Calculated properties

At the HSE level, As on Si's site next to P on Si's site in alpha-quartz SiO2 (P3221) (charge +1, spin 1/2, about C1 symmetry, nucleus: O with 1 Si at 1.65 Å and 1 As at 1.78 Å, 1.78 Å from the atom with the most spin) (remark: this charge is never the stable one) shows a PAW-sphere p spin population of the atom of 0.205 electrons.